DFT results

A nearest-neighbor Nb<sub>Hf</sub>–Si<sub>Hf</sub> pair in monoclinic HfO<sub>2</sub> [#14] (net spin 2 μB at charge -1 and 1 μB at charge -2, in a metastable form at charge -2) was studied in r2SCAN (remark: from an extrapolated curve; such values missed their lab check), where its energy released on relaxing charge state -2 from the equilibrium geometry of charge state -1 to its own equals 0.62 eV and its S (q = -2, from the q = -1 geometry) equals 17.

Within DD-r2SCAN, B on C's site next to Mg on Si's site in 4H-SiC [P63mc] (on the quasi-cubic site of C and the quasi-cubic site of Si, net spin 1 μB at charge -2 and 0 μB at charge -3) (remark: the pair isn't bound at some charges; such values missed their lab check) is found to have an energy released on relaxing charge state -2 from the equilibrium geometry of charge state -3 to its own of 0.38 eV, a S (q = -2, from the q = -3 geometry) of 5.0, an effective vibrational quantum ħΩ at charge -2 along the generalized coordinate Q between charge states -2 and -3 of 68 meV, an energy released on relaxing charge state -3 from the equilibrium geometry of charge state -2 to its own of 0.37 eV, a S (q = -3, from the q = -2 geometry) of 4.8 and an effective vibrational quantum ħΩ at charge -3 along the generalized coordinate Q between charge states -2 and -3 of 69 meV.

Within r2SCAN, a nearest-neighbor Mg<sub>Si</sub>–Ti<sub>Si</sub> pair in beta-Si<sub>3</sub>N<sub>4</sub> (net spin 0 μB at charge -2 and 1 μB at charge -3) (remark: the pair isn't bound at some charges; such values missed their lab check) is found to have an energy released on relaxing charge state -2 from the equilibrium geometry of charge state -3 to its own of 0.76 eV, a S (q = -2, from the q = -3 geometry) of 12, an effective vibrational quantum ħΩ at charge -2 along the generalized coordinate Q between charge states -2 and -3 of 54 meV, an energy released on relaxing charge state -3 from the equilibrium geometry of charge state -2 to its own of 0.69 eV, a S (q = -3, from the q = -2 geometry) of 11 and an effective vibrational quantum ħΩ at charge -3 along the generalized coordinate Q between charge states -2 and -3 of 51 meV.

The point defect N<sub>i</sub> in AlN (net spin 2 μB at charge +1 and 1 μB at charge 0) was studied in HSE06 (remark: such values missed their lab check), where its energy released on relaxing charge state +1 from the equilibrium geometry of charge state 0 to its own equals 1.32 eV, its S (q = +1, from the q = 0 geometry) equals 27, its effective vibrational quantum ħΩ at charge +1 along the generalized coordinate Q between charge states +1 and 0 equals 45 meV, its energy released on relaxing charge state 0 from the equilibrium geometry of charge state +1 to its own equals 1.22 eV, its S (q = 0, from the q = +1 geometry) equals 21 and its effective vibrational quantum ħΩ at charge 0 along the generalized coordinate Q between charge states +1 and 0 equals 52 meV.

A nearest-neighbor F<sub>O</sub>–H<sub>i</sub> pair in HfZrO<sub>4</sub> [#7] (on the O site with 1 Hf + 2 Zr neighbours at a mean 2.11 Å, net spin 0 μB at charge 0 and 1 μB at charge -1) was studied in r2SCAN (remark: one charge is never the lowest (negative U); from an extrapolated curve; such values missed their lab check), where its energy released on relaxing charge state -1 from the equilibrium geometry of charge state 0 to its own equals 0.73 eV and its S (q = -1, from the q = 0 geometry) equals 25.

Within HISS, the point defect Cu<sub>Hf</sub> in HfSiO<sub>4</sub> [#141] (net spin 3 μB at charge 0 and 2 μB at charge -1) (remark: the same atoms are lower as another defect; the spin is unsure; a lower electronic state was found; such values missed their lab check) is found to have an energy released on relaxing charge state 0 from the equilibrium geometry of charge state -1 to its own of 1.20 eV, a S (q = 0, from the q = -1 geometry) of 30, an effective vibrational quantum ħΩ at charge 0 along the generalized coordinate Q between charge states 0 and -1 of 33 meV, an energy released on relaxing charge state -1 from the equilibrium geometry of charge state 0 to its own of 1.51 eV, a S (q = -1, from the q = 0 geometry) of 34 and an effective vibrational quantum ħΩ at charge -1 along the generalized coordinate Q between charge states 0 and -1 of 39 meV.

A nearest-neighbor C<sub>O</sub>–Li<sub>i</sub> pair in low quartz (SiO<sub>2</sub>) (net spin 1 μB at charge 0 and 0 μB at charge -1) was studied in HISS (remark: such values missed their lab check), where its energy released on relaxing charge state 0 from the equilibrium geometry of charge state -1 to its own equals 1.26 eV, its S (q = 0, from the q = -1 geometry) equals 25, its effective vibrational quantum ħΩ at charge 0 along the generalized coordinate Q between charge states 0 and -1 equals 42 meV, its energy released on relaxing charge state -1 from the equilibrium geometry of charge state 0 to its own equals 1.28 eV, its S (q = -1, from the q = 0 geometry) equals 23 and its effective vibrational quantum ħΩ at charge -1 along the generalized coordinate Q between charge states 0 and -1 equals 46 meV.

The point defect Si<sub>Y</sub> in cubic Y<sub>2</sub>O<sub>3</sub> [#206] (on the Y site with 6 O neighbours at a mean 2.28 Å, net spin 1 μB at charge +2 and 0 μB at charge +1) was studied in HSE06 (remark: such values missed their lab check), where its energy released on relaxing charge state +2 from the equilibrium geometry of charge state +1 to its own equals 1.05 eV, its S (q = +2, from the q = +1 geometry) equals 28, its effective vibrational quantum ħΩ at charge +2 along the generalized coordinate Q between charge states +2 and +1 equals 31 meV, its energy released on relaxing charge state +1 from the equilibrium geometry of charge state +2 to its own equals 1.31 eV, its S (q = +1, from the q = +2 geometry) equals 33 and its effective vibrational quantum ħΩ at charge +1 along the generalized coordinate Q between charge states +2 and +1 equals 35 meV.